When Ge on Nb's site in NbSi2 in P6222 is calculated with RPBE + defect scattering theory (remark: not checked against measurements), the Tr(Δρ<sub>0</sub>)/(3c) (c → 0) is 65.5 μΩ cm per at.%.
When the second transition state in the aqueous oxidation of the Ge-Ge bond of GeH(GeH3)(OH)-GeH3 (a cluster model of germanium) by H2O2 (3 further explicit waters, etchant at 1 mol/L, multistep oxidation; at this point: Ge-O forms, Ge-Ge breaks and O-O breaks) is calculated with ωB97M-V/SMD//B3LYP-D4, the Wiberg bond order between the central Ge and the leaving Ge is 0.75, the IAO partial charge of the central Ge is 0.68 e and the q<sub>IAO</sub>(leaving Ge) is 0.26 e.
When the 12 O atoms (those within 4 Å of the defect) at interstitial H (charge -1; as H on metal; nearest metals Ga at 1.5 Å, In at 2.3 Å, In at 2.9 Å, In at 3.1 Å and In at 3.3 Å) in amorphous In-Ga-Zn oxide (In:Ga:Zn = 2:1:1) is calculated with DFT-r2SCAN (remark: not checked against measurements; a learned potential made the glass; usually not the lowest form at this charge; includes a lasting rearrangement of the glass; without the cell's charged background, about 0.2 eV higher per unit of positive charge), the mean O 1s binding energy shift in the initial-state approximation, relative to the same atoms without the defect is 0.16 eV.
We ran DFT-r2SCAN on a Ga atom (bonded to 4 O; 2.79 Å from the defect) at interstitial H (charge -1; as H on metal; nearest metals In at 1.8 Å, In at 2.0 Å, Ga at 2.8 Å, Zn at 3.3 Å and Zn at 3.4 Å) in amorphous In-Ga-Zn oxide (In:Ga:Zn = 4:2:3) (remark: such values missed their lab check; a learned potential made the glass; usually not the lowest form at this charge; includes a lasting rearrangement of the glass) and found that its C_Q(⁷¹Ga) is -15.8 MHz and its EFG asymmetry parameter η is 0.36.